| compound | symmetry | system | method | remark | result |
|---|---|---|---|---|---|
| AuCu2Sn3 | P63/mmc | - | sX-LDA | - | density of electronic states g(E) within roughly 0.4 eV on either side of the Fermi level 0.284 states/eV per atom |
| Fe4CoMn3B4 | Amm2 | - | DFT-PBEsol | - | density of electronic states g(E) within roughly 0.4 eV on either side of the Fermi level 0.989 states/eV per atom; spin polarization ratio near the Fermi energy 8.00 %; largest local magnetic moment (spin contribution) 1.643 μB |
| Ta2IrAl3 | P63/mmc | pressure: 16 GPa | AM05 | - | density of electronic states g(E) within roughly 0.4 eV on either side of the Fermi level 0.490 states/eV per atom |
| W6Si3C2N | P2 | - | SCAN | - | density of electronic states g(E) within roughly 0.4 eV on either side of the Fermi level 0.434 states/eV per atom |
| YBa2Ag3O6 | P4/mmm | - | optB88-vdW | - | density of electronic states g(E) within roughly 0.4 eV on either side of the Fermi level 0.115 states/eV per atom |
| ZrTi5S8 | Cmmm | - | DFT-PBEsol | - | density of electronic states g(E) within roughly 0.4 eV on either side of the Fermi level 0.673 states/eV per atom |
| SnW3Se8 | Imm2 | - | GFN1-xTB (tight binding) | doubtful: it relaxed to a cell whose proportions differ from the given one's by over 8% | density of electronic states g(E) within roughly 0.4 eV on either side of the Fermi level 0.270 states/eV per atom |
| Ti7Ni6 | R-3m | +1.5% biaxial strain in (0001), no Poisson relaxation | r²SCAN+rVV10 | - | density of electronic states g(E) within roughly 0.4 eV on either side of the Fermi level 1.190 states/eV per atom; energy relative to the unstrained structure 7.596 meV per atom; mean in-plane stress σ_∥ (positive = tensile) 5.593 GPa |